First-principles data

crystal	space group	case	method	remark	WF [eV]
ScRhPtIn	I-4m2	(100) surface, 12.8 Å film	HSE12s	-	3.97
CuAgCo2 (11-20) surface	#166	3.9 Å thick film	PBEsol	-	4.49
Pt2Pd2Sn	C2/m	(100) surface, 9.4 Å film	r2SCAN	-	4.80
MnCo3	R-3m	(0001) surface, 15.8 Å film	HLE17	doubtful	5.11